First-principles data

## CrPt (space group P4/mmm)
GGA-PBEsol results
DOS within ~0.4 eV of EF: 1.181 states/eV per atom
spin polarisation of the electronic states near the Fermi level: 23.78 %
maximum local spin moment: 0.687 μB
lab value: CrPt (CuAu (L1_0) type, P4/mmm): ordered moment = 2.24 μB (for Cr, 298 K, neutron diffraction)

## Zr3Pb (space group P63/mmc)
optB88-vdW results
DOS within ~0.4 eV of EF: 1.042 states/eV per atom

## trigonal Au₂In₃ (space group P-3m1, trigonal)
LDA (VWN) results
DOS within ~0.4 eV of EF: 0.376 states/eV per atom

## orthorhombic NbPd₃ (space group Pmmn, orthorhombic)
HSE results
DOS within ~0.4 eV of EF: 0.416 states/eV per atom

## hexagonal YAgSi (space group P6₃/mmc, hexagonal)
GGA-PBEsol results
DOS within ~0.4 eV of EF: 0.414 states/eV per atom

## monoclinic Ti₄GaCuZn₆ (space group P2/m, monoclinic), 1 + 1 superlattice
LDA results
DOS within ~0.4 eV of EF: 0.930 states/eV per atom
spin polarisation of the electronic states near the Fermi level: -10.60 %
maximum local spin moment: 0.650 μB

## orthorhombic Ir₂Rh₄Al₃Ga₃ (space group Pmmm, orthorhombic), 2 + 2 superlattice
r2SCAN+SOC results
DOS within ~0.4 eV of EF: 0.352 states/eV per atom

## In4TeS (space group Cm), 1 + 1 superlattice
GGA-PBEsol results
DOS within ~0.4 eV of EF: 0.320 states/eV per atom

## orthorhombic Hf₂TaNbSi₂ (space group Pma2, orthorhombic), 1 + 1 superlattice
r2SCAN+SOC results
DOS within ~0.4 eV of EF: 0.505 states/eV per atom

## cubic BaTaO₃ (space group Pm-3m, cubic)
GGA-PBEsol results
DOS within ~0.4 eV of EF: 0.229 states/eV per atom

## tetragonal LiMgYAg (space group I-4m2, tetragonal), 3 + 3 superlattice
GGA-PBEsol results
DOS within ~0.4 eV of EF: 0.796 states/eV per atom

## tetragonal MnNiS₂ (space group P-4m2, tetragonal)
r2SCAN+rVV10 results
DOS within ~0.4 eV of EF: 0.600 states/eV per atom

## tetragonal TiTaCu (space group P4/nmm, tetragonal)
r²SCAN results
DOS within ~0.4 eV of EF: 0.883 states/eV per atom

## monoclinic ScFeSiSe (space group C2/m, monoclinic), 2 + 2 superlattice
r²SCAN results
DOS within ~0.4 eV of EF: 0.384 states/eV per atom
spin polarisation of the electronic states near the Fermi level: -41.74 %
maximum local spin moment: 2.893 μB

## full-Heusler FeCo₂Ge
HSE results
DOS within ~0.4 eV of EF: 0.132 states/eV per atom
spin polarisation of the electronic states near the Fermi level: 78.37 %
modulus of rigidity (Hill average): 105.5 GPa
Hill-averaged Young's modulus: 268.7 GPa
second-order elastic constant C11: 292.4 GPa
second-order elastic constant C12: 149.3 GPa

## tetragonal MgCdTeSe (space group P4mm, tetragonal), 2 + 2 superlattice
GGA-PBEsol results
DOS within ~0.4 eV of EF: 0.198 states/eV per atom

## MoPt2-type WPt₂
OFR2 results
DOS within ~0.4 eV of EF: 0.527 states/eV per atom

## tetragonal Mo₄IrRhCo₂ (space group P4/nmm, tetragonal), 2 + 2 superlattice
r2SCAN+rVV10 results
DOS within ~0.4 eV of EF: 0.634 states/eV per atom

## orthorhombic RhPt₂AlGa (space group Cmmm, orthorhombic), 2 + 2 superlattice
MGGAC results
remark: doubtful: the k-mesh, or the interpolation on it, may be too coarse
DOS within ~0.4 eV of EF: 0.253 states/eV per atom

## trigonal Ir₃PtNi₂ (space group P3m1, trigonal)
vdW-DF-cx results
DOS within ~0.4 eV of EF: 1.484 states/eV per atom
spin polarisation of the electronic states near the Fermi level: -22.25 %
maximum local spin moment: 0.663 μB

## HfTiI5Br (space group Cm), 1 + 1 superlattice
rev-vdW-DF2 results
DOS within ~0.4 eV of EF: 0.498 states/eV per atom

## tetragonal LaZr₂Pd₂ (space group I4/mmm, tetragonal)
r²SCAN results
DOS within ~0.4 eV of EF: 0.819 states/eV per atom

## trigonal VCrSnC (space group P-3m1, trigonal)
GGA-PBEsol results
DOS within ~0.4 eV of EF: 0.849 states/eV per atom
spin polarisation of the electronic states near the Fermi level: 16.16 %
maximum local spin moment: 1.006 μB

## rhombohedral Mg₄RhNiAuAg (space group R3m, rhombohedral), 1 + 1 superlattice
r²SCAN results
DOS within ~0.4 eV of EF: 0.426 states/eV per atom